Calculated properties

According to PBE0-D3(BJ)/SMD//B3LYP-D4, the aqueous cleavage of the Ge-O bond of Ge(OH)3-OSiH3 (a cluster model of SiGe's oxide) by F⁻ (no further explicit waters, etchant at 1 mol/L, associative path) (remark: this method missed its lab check; with so few waters the separated reactants lie too high, so the etchant seems too reactive) has a Gibbs energy of the reactant complex relative to the separated reactants (25 °C) of -40.9 kJ/mol, a Gibbs energy of the first transition state relative to the separated reactants (Ge-F forms, 25 °C) of -27.7 kJ/mol, a Gibbs energy of the intermediate relative to the separated reactants (adduct, 25 °C) of -71.2 kJ/mol, a Gibbs energy of the second transition state relative to the separated reactants (Ge-O breaks, 25 °C) of -6.9 kJ/mol and a Gibbs energy of the product complex relative to the separated reactants (25 °C) of -26.3 kJ/mol.

According to PW6B95-D3(BJ)//ωB97X-D3(BJ), the gas-phase protolysis MnCp2 + CH3SH → Mn(CH3S)Cp + CpH (remark: the same calculation in ωB97M-V missed its lab check on activation energies; the saddle lies below the separated products; a ground state's spin is unsure) has an activation enthalpy at 298 K (from separated reactants, sextet path) of 21.4 kJ/mol.

According to HSE06, interstitial ruthenium (Ru_i) in monoclinic Al7BN8 (#8) (an ordered alloy) has a distance from the Ru atom to its nearest neighbour, N (charge +3) of 1.99 Å, a distance from the Ru atom to its nearest neighbour, N (charge +2) of 2.10 Å, a distance from the Ru atom to its nearest neighbour, B (charge 0) of 1.81 Å, a distance from the Ru atom to its nearest neighbour, B (charge -1) of 1.83 Å and a distance from the Ru atom to its nearest neighbour, B (charge -2) of 1.86 Å.

At the r²SCAN level, an O atom (bonded to 2 Ga and 2 Zn; 3.00 Å from the defect) at interstitial H (charge -1; as H on metal; nearest metals Zn at 1.7 Å, Zn at 1.9 Å, Zn at 2.0 Å, Zn at 3.1 Å and Zn at 3.4 Å) in a-InGaZnO (In:Ga:Zn = 1:3:6) (remark: not checked against measurements; a learned potential made the glass; usually not the lowest form at this charge; includes a lasting rearrangement of the glass; without the cell's charged background, about 0.2 eV higher per unit of positive charge; with the core hole its sign may differ) shows an initial-state O 1s binding-energy shift (relative to its element's mean in the defect-free film) of 0.12 eV and an initial-state O 1s binding-energy shift (relative to the same atom without the defect) of 0.17 eV.

At the harmonic transition-state theory on RPBE//rev-vdW-DF2 level, the surface reaction SiH3SiH2_ads → SiH3_ads + SiH2_ads on Mo5Si3(110), Si termination shows a log10 of the forward rate constant in s⁻¹ (200 °C) of 7.6, a log10 of the forward rate constant in s⁻¹ (300 °C) of 8.5 and a log10 of the forward rate constant in s⁻¹ (400 °C) of 9.1.

According to r2SCAN+rVV10//rev-vdW-DF2, the elementary step Si2H6_ad → 2 SiH3_ad on Ru(0001) with a Cl precoverage of 5.9 × 10¹⁴ atoms/cm² (1.02 nm² cell) (remark: the same calculation in rev-vdW-DF2 missed its lab check on clean surfaces' barriers; the barrier may be too low, as DFT didn't follow the whole path) has a reverse activation barrier from the separately adsorbed products of 1.43 eV and an energy of the transition state relative to the gas-phase reactant of -2.70 eV.

At the r²SCAN level, an O atom (bonded to 4 In; 3.53 Å from the defect) at interstitial H (charge +1; as a hydroxyl; nearest metals Zn at 2.4 Å, In at 2.7 Å, In at 2.8 Å, In at 3.0 Å and In at 3.5 Å) in amorphous In-Zn mixed oxide with a molar In-to-Zn ratio of 5:1 (remark: not checked against measurements; a learned potential made the glass; without the cell's charged background, about 0.2 eV higher per unit of positive charge; with the core hole its sign may differ) shows an initial-state O 1s binding-energy shift (relative to its element's mean in the defect-free film) of -0.16 eV and an initial-state O 1s binding-energy shift (relative to the same atom without the defect) of -0.01 eV.

According to DD-r2SCAN, Rh on Sn's site in rutile SnO2 (P42/mnm) (net spin 2 μB at charge +1 and 1 μB at charge 0) (remark: such values missed their lab check) has a relaxation energy (charge +1, from the geometry of charge 0) of 0.66 eV, a Huang Rhys factor (charge +1, from the geometry of charge 0) of 12, an effective phonon energy (charge +1, along the +1/0 configuration coordinate) of 48 meV, a relaxation energy (charge 0, from the geometry of charge +1) of 0.68 eV, a Huang Rhys factor (charge 0, from the geometry of charge +1) of 12 and an effective phonon energy (charge 0, along the +1/0 configuration coordinate) of 49 meV.

At the PBE0-D3(BJ)//ωB97X-D3(BJ) level, the gas-phase ion-pair formation e⁻ + HfCl(NMe2)2 → HfCl(NMe2)⁻ + NMe2⁺ (rearranged) + e⁻ (remark: not checked against measurements) shows a thermochemical threshold energy at 0 K of 9.19 eV.

According to harmonic transition-state theory on RPBE//rev-vdW-DF2, the reaction CNH2* → NH2* + C* on Al-terminated D023-ZrAl3(110) has a log10 of the forward rate constant in s⁻¹ (200 °C) of 4.3, a log10 of the forward rate constant in s⁻¹ (300 °C) of 5.8, a log10 of the forward rate constant in s⁻¹ (400 °C) of 6.9 and a log10 of the backward rate constant in s⁻¹ (300 °C, per site at unit coverages) of -2.5.

At the TASK level, interstitial H in the HfO2/Si(001) interface region (0.2 Å into the Si from interface 1, the upper (001) face of Si against HfO2, bonded to 1 O at charge +1, bonded to 2 Hf at charge -1) (remark: one site in one model; one charge is only metastable; its rebonding leaves an atom further out short of a bond; its depth differs with its charge; the same calculation in HSE06 missed its lab check) shows a transition level above valence band of Si (+1/0) of 2.41 eV and a transition level above valence band of Si (0/-1) of -0.08 eV.

According to r2SCAN + T-matrix and Boltzmann transport, iron substituting for gallium (FeGa) in β-gallium oxide (#12) (octahedral Ga site, charge +1, 2 unpaired electrons, no free-carrier scattering, 1e20 defects/cm³) (remark: this method missed its lab check on dopants that give free carriers; leaves out scattering by the defect's spin or reorientation; the change in the bonds probably reaches beyond the atoms calculated) has a mean phonon-defect scattering rate from the mass change alone (1.5 THz) of 0.017 ns⁻¹, a mean phonon-defect scattering rate from the mass change alone (2 THz) of 0.061 ns⁻¹, a mean phonon-defect scattering rate from the mass change alone (3 THz) of 0.30 ns⁻¹, a mean phonon-defect scattering rate from the mass change alone (4 THz) of 2.4 ns⁻¹ and a mean phonon-defect scattering rate from the mass change alone (6 THz) of 4.6 ns⁻¹.